formula, symmetry, system, theory, remark, result, experiment
BeCl2, P-3m1, "ultrathin sheet, 2L", rev-vdW-DF2, -, calculated smallest direct gap 6.264 eV, -
Cs2O, R-3m, "(11-20) face, slab thickness = 8.5 Å", PBE0@PBE, -, calculated band gap 2.6 eV, bulk Cs2O (R-3m): band gap = 2.0 eV (approximate)
Cu2ZnSnSSe3, Cm, -, DFT-PBEsol, -, lattice constant a 7.882 Å; lattice constant b 7.939 Å; lattice constant c 6.830 Å, -
MnCoNi2, Pmmm, -, MEAM (force field), -, shear modulus (Hill average) 72.25 GPa; Young's modulus (Hill average) 191.4 GPa, -
1T-TiTe2, -, "ultrathin sheet, 2L", PBE+D3(BJ), -, cleavage energy 0.7 J/m2, -
NiCu, C2/m, -, DFT-PBEsol, -, lattice constant a 8.198 Å; lattice constant b 2.475 Å; lattice constant c 4.308 Å; density 9.429 g/cm³; mean distance to the nearest neighbour 2.439 Å; β of the conventional cell 99.96 °, -
alpha-CuInSe2, -, "Zn_In defect, 1/8 substitution", DFT-r2SCAN, -, substitution energy 0.1 eV, -
NiTi2, Fm-3m, "(111) surface, 10.1 Å film", DFT-PBE, -, surface energy 1.4 J/m2, -
In3Al3P4As2, Cm, "neutral Al_In defect (next to 4 P), pure-element reservoirs, 36-atom supercell", DFT-PBEsol, -, formation energy -0.7 eV, -
NaBiTi2O6, R3, "neutral Na_Ti defect (6-fold site), pure-element reservoirs, 30-atom supercell", DFT-r2SCAN, -, formation energy 9.4 eV, -
HfZrN, Pmn2_1, "(100) face, slab thickness = 8.2 Å", DFT-r2SCAN, -, density of states within about 0.2 eV of the Fermi level 0.700 states/eV per atom, -
ordered CdS0.8Se0.2, R3m, -, DFT-PBEsol, -, volume 25 Å³/atom, -
PbSiGe2, R3m, "(11-20) surface, 8.5 Å film", DFT-PBE, -, surface energy 0.6 J/m2, -
face-centered cubic Ru, -, "(111) face, slab thickness = 8.7 Å", DFT-PBEsol, -, mean distance to the nearest neighbour 2.587 Å; distance between the film's outermost nuclei 6.381 Å; shortest distance between two atoms 2.587 Å, -
MnFe2Al, Immm, "neutral V_Al defect, biaxial ε∥ = +0.75% in (100) ({110} in cubic indices), 32 atoms/cell, μi from the pure elements", LAK, doubtful: it includes the strain energy of another functional's geometry, formation energy 1.8 eV, -
rh-In2O3, -, -, DFT-PBE, -, electron effective mass 0.14 m_e, In2O3 (Ia-3): electron mass = 0.3 m_e (crystalline)